Simulation summary

At the one-shot HSE06 on r²SCAN+rVV10 orbitals and geometries level, a polar o-phase (Pca21) ZrO2 (101) film with 8 layers of metal ions and vacuum on both sides (polar axis: c, cell area: 37 Å², adsorbed H2O: 4 per face, H⁺ moved from positive to negative face: 1) (remark: not checked against measurements; some molecules are loosely bound and turn easily; sensitive to the arrangement of H; the k-mesh can miss a band edge) shows an electron affinity (from the bulk band edge, polarization's positive face) of 1.55 eV and an electron affinity (from the bulk band edge, polarization's negative face) of 0.25 eV.
At the ωB97M-V//PBE0-D3(BJ) level, the gas-phase reaction Nb(iBu)F4 → NbF4 + iBu (remark: not checked against measurements) shows a bond dissociation enthalpy at 298 K of 218.9 kJ/mol, a Gibbs energy of reaction at 298 K and 1 bar of 163 kJ/mol, a Gibbs energy of reaction at 500 K and 1 bar of 123 kJ/mol and a Gibbs energy of reaction at 700 K and 1 bar of 83 kJ/mol.
According to LAK on r²SCAN geometries, an In atom (bonded to 5 O; 3.82 Å from the defect) at interstitial H (charge -1; as H on metal; nearest metals Ga at 1.6 Å, Ga at 2.4 Å, Zn at 2.5 Å, Zn at 3.0 Å and In at 3.5 Å) in amorphous In-Ga-Zn oxide (In:Ga:Zn = 2:2:1) (remark: such values missed their lab check, which had only other elements; a learned potential made the glass; usually not the lowest form at this charge; includes a lasting rearrangement of the glass) has a quadrupole coupling C_Q of ¹¹⁵In of -196 MHz.
According to LAK on r²SCAN geometries, an O vacancy holding one H (charge 0; as H on metal; the missing O was bonded to 1 Ga and 2 Zn; nearest metals Ga at 1.8 Å, Zn at 1.9 Å, Zn at 2.1 Å, Zn at 3.2 Å and Zn at 3.2 Å) in amorphous In-Ga-Zn-O (In:Ga:Zn = 1:1:4) (remark: not checked against measurements; a learned potential made the glass; this form is never the stable one in HSE06) has a standard deviation of the whole ESR pattern from In, Ga and H hyperfine splittings of 80.6 mT, a standard deviation of the whole ESR pattern from In, Ga and H hyperfine splittings (without the nucleus that adds most) of 7.6 mT and a participation ratio of the spin (as a share of a cell of about 160 atoms) of 0.043.
According to ωB97M-V//ωB97X-D3(BJ), the gas-phase dissociative ionization e⁻ + NMe2Pr → CH2NMe2 + C2H5⁺ + 2 e⁻ (parent molecule: N,N-dimethylpropylamine) has a thermochemical threshold energy at 0 K of 11.33 eV.
At the PBE0-D3(BJ)/SMD//B3LYP-D4 with 12 explicit outer waters level, the aqueous equilibrium [TaO(OH)3(H2O)2] + NO3⁻ + H⁺ ⇌ [Ta(NO3)(OH)4(H2O)] + H2O (ligand, in any protonation state: nitrate) (remark: not checked against measurements, and ωB97M-V/SMD's mean absolute error on binding constants is 1.8 log units) shows a log10 of the equilibrium constant at 25 °C of 2.5.
According to optB88-vdW//rev-vdW-DF2, CCHCHC adsorbed on Mo(321) (remark: the same calculation in rev-vdW-DF2 missed its lab check) has a formation energy (against CH4(g) and H2(g)) of 3.04 eV.
At the ωB97X-D3(BJ) level, gaseous Hf(SiH3)(OMe)3 (name: trimethoxo(silyl)hafnium) shows a Hirshfeld charge on the Hf atom of 0.76 e, a Hirshfeld charge on the silyl ligand of -0.21 e and a Hirshfeld charge on each methoxo ligand of -0.18 e.
According to r²SCAN on r²SCAN+rVV10 geometries, a surface Ta atom (bonded to 3 N, and to N of the adsorbate; level with the adsorbate-free surface's top heavy atom) beside reacted NF3 (split into N (on Ta) and 3 × F (on Ta)) on distorted, bare (100) slab of cubic TaN (at a coverage of 0.65/nm²) (remark: the thin slab distorts; the surface is metastable, as it has a lower form; other products may be lower) has a Bader charge of Ta (ground state) of 2.06 e and a Bader charge of Ta (with the core hole, counting its charge) of 1.60 e.
According to r²SCAN+rVV10, the perovskite compound SrHfO3 (biaxially strained (111) film, ε = +2%, space group P21/c, pseudo-cubic frame with a ≤ b ≤ c) (remark: not checked against measurements; from finite fields, so perhaps 2-3% low) has an optical permittivity along a of 4.06, an optical permittivity along b of 4.06 and an optical permittivity along c of 4.04.
According to DFT-r2SCAN, GaN (space group P63mc) with 2.08% Se occupancy of the N sites (9.2×10²⁰ Se atoms per cm³) (neutral dopants arranged periodically, fixed undoped r2SCAN cell, without spin-orbit interaction) (remark: not checked against measurements) has a dopant scattering potential for electrons (rms matrix element times cell volume, between states 0.61 Å⁻¹ apart and 1.21 eV from the band edge) of 50 eV Å³.
According to r²SCAN with a full core hole, an O atom (neighbours Zn at 1.94 Å (which has 4 O), Ga at 1.99 Å (5 O), In at 2.19 Å (6 O), In at 2.37 Å (6 O); 1.52 Å from the defect) at an O vacancy (charge +2; the missing O was bonded to 3 In and 1 Zn; nearest metals Zn at 2.1 Å, In at 2.2 Å, In at 2.3 Å, In at 2.3 Å and Ga at 3.4 Å) in amorphous In-Ga-Zn oxide (In:Ga:Zn = 10:1:1) (remark: such values missed their lab check; a learned potential made the glass) has a shift of the onset of the O K-edge absorption (relative to the same atom without the defect) of 0.29 eV and a shift of the centroid of the O K-edge absorption (relative to the same atom without the defect) of -0.34 eV.